Calculated properties

r2SCAN predicts that GaAlP₂ [I-42d] (remark: without LO-TO splitting) has a highest zone-center phonon of 445 cm-1. r2SCAN with spin–orbit coupling gives positive charge carriers (holes) in CaAuSb [P6₃mc] (remark: The undoped crystal's own electrons and holes change the coefficient by 10 μV/K or more up to 10²⁰ per cm³ at 300 K, up to 10²⁰ at 600 K and up to 10²⁰ at 900 K, and the second set's often at heavier doping and lower temperature too. Those values, of which some even have their sign reversed, hang on the overlap, and on giving electrons and holes the same relaxation time. r2SCAN can close a real gap) a Seebeck coefficient at 300 K (doping 1e+18 per cm³) of 13 μV/K, a Seebeck coefficient at 300 K (doping 1e+19 per cm³) of 17 μV/K and a Seebeck coefficient at 300 K (doping 1e+20 per cm³) of 6 μV/K. r2SCAN predicts that antifluorite Rh₂P has a mean linear thermal expansion at 300 K of 7.7 ppm/K, a mean linear thermal expansion from 300 to 1000 K of 8.4 ppm/K, a fully quasi harmonic thermal expansion at 300 K of 8.0 ppm/K, a mean Gruneisen parameter at 300 K of 2.08, a thermal pressure at 300 K of 5.6 MPa/K and a zero point swelling of 0.44 % of volume. r2SCAN gives MgCdO₂ [I-42d] an electron Frohlich coupling of 1.01, an electron polaron binding of 65 meV, an electron polaron mass of 0.34 m_e, a hole Frohlich coupling of 3.33, a hole polaron binding of 227 meV and a mean longitudinal polar phonon of 64 meV.